Al_Si at the coincidence-site-lattice interface between Si-terminated CoSi₂(111) and bilayer graphene, 1.10 nm² per solute atom, 3:7 coincidence of surface unit cells, 10.9° in-plane rotation, strain in graphene of 0.1% and 0.1%
functional: r2SCAN+rVV10
remark: not checked against measurements; an idealized interface, with no sites tried inside the graphene
energy to move a solute from a substitutional site in bulk CoSi₂ to the CoSi₂ fracture surface (negative if bound): -0.04 eV